{"formula": "adsorbate-free Ir (111) facet", "case": "C atom (bonded to 3 H and C; one of 2 alike) of intact adsorbed acetone, coverage 0.98 per nm²", "xc": "RPBE ΔSCF on r²SCAN+rVV10 geometries", "remark": "not checked against measurements", "core-level C 1s binding-energy shift (relative to C bonded to 3 H and C in gaseous acetone, after adding the adsorbate-free surface's work function) [eV]": -1.02}
{"formula": "bare monoclinic ZrO2(-111)", "case": "C atom (bonded to 3 H and Si; one of 3 alike) of intact adsorbed SiMe3Cl, coverage 0.75 per nm²", "xc": "PBEsol ΔSCF on r²SCAN+rVV10 geometries", "remark": "not checked against measurements; at best metastable, as a reacted form is lower", "ΔEB(C 1s) relative to C bound to one Si and 3 H in gaseous (CH3)3SiCl [eV]": -0.04}
{"formula": "amorphous HfO2 with 6.7 OH per nm²", "case": "C atom (bonded to 2 H, N and C; one of 3 alike) of intact adsorbed NEt3, coverage 0.84 per nm²", "xc": "HSE06 ΔSCF on r²SCAN+rVV10 geometries", "remark": "not checked against measurements; one small patch, and a learned potential made the glass", "core-level C 1s binding-energy shift (relative to C bonded to 2 H, N and C in gaseous NEt3) [eV]": -0.97}
{"formula": "amorphous SiO2 with 4.1 OH per nm²", "case": "C atom (in a molecule with no bond to the surface; bonded to 3 H and O) of intact adsorbed SiMe3(OMe), coverage 0.69 per nm²", "xc": "PBEsol ΔSCF on r²SCAN+rVV10 geometries", "remark": "not checked against measurements; one small patch, and a learned potential made the glass; the surface is metastable, as it has a lower form", "core-level C 1s binding-energy shift (relative to C bonded to 3 H and O in gaseous SiMe3(OMe)) [eV]": -0.45}